Simulation summary

With r2SCAN meta-GGA, we obtain for NbMo2Ga [P42/mmc] a computed band gap of 0.0 eV.
Calculations on LaOI [P4/nmm] with r²SCAN, of the electrons alone, at long wavelengths yield a birefringence of 0.128 and a refractive index of 2.130.
With Boltzmann equation in PET-MAD, on a structure that the potential relaxed and DFT didn't, we obtain for LaScSe3 [Pnma] (temperature: 300) a mean lattice thermal conductivity at 300 K by the Boltzmann equation in a learned potential of 2.13 W/(m K), a lattice thermal conductivity in its best direction at 300 K by the Boltzmann equation in a learned potential of 2.37 W/(m K), a lattice thermal conductivity in its worst direction at 300 K by the Boltzmann equation in a learned potential of 1.94 W/(m K), a ratio of the best direction's lattice thermal conductivity to the worst's at 300 K by the Boltzmann equation in a learned potential of 1.22, a mean lattice thermal conductivity with one isotope of each element at 300 K by the Boltzmann equation in a learned potential of 2.16 W/(m K) and a mean width of the phonons, as a share of their frequency, at 300 K by the Boltzmann equation in a learned potential of 1.5 %.
Calculations on CaWN3 [P1] with DFT (PBEsol) yield a volume of 13 Å³/atom.
With HSE06 hybrid DFT, we obtain for CsAsO2 [Ama2] a computed band gap of 4.7 eV.
Calculations on HfReTc [Imma] with DFT (PBEsol) yield a logarithmic mean energy of the phonons that couple of 14.0 meV, a London penetration depth without defects of 55 nm, a coherence length without defects of 15 nm, a spread of the superconducting gap over the Fermi surface of 33 %, a product of λ and the phonons' mean square energy of 332 meV² and a depairing current density without defects of 216 MA/cm².
With r²SCAN+rVV10 with independent particles and HSE06's gap, we obtain for KAuBr2 [I4/mcm] an electronic permittivity by independent particles of 3.95, a Abbe number of 17.1, a spread of the onset of absorption between polarisations of 0.00 eV and an absorption coefficient at 589 nm of 0.00 per μm.
With r2SCAN meta-GGA, we obtain for IrReAs2Te2 [P21] an electronic permittivity of 21.96.
With r²SCAN+rVV10, we obtain for Ba2Rh3Ir [R-3m] a density of 10.75 g/cm³, a cohesive energy of 5.07 eV/atom and a states at Fermi level of 0.818 per eV per atom.
Calculations on Rb4BaSrAg2 [P3m1] with r2SCAN meta-GGA yield a formation energy of -0.1 eV/atom.
Calculations on CaHg2 [P6/mmm] with r2SCAN meta-GGA yield a magnetic moment of 0.0 μB/atom.
With rev-vdW-DF2, we obtain for Mg2Al2Se5 [P-3m1] a volume of 23 Å³/atom.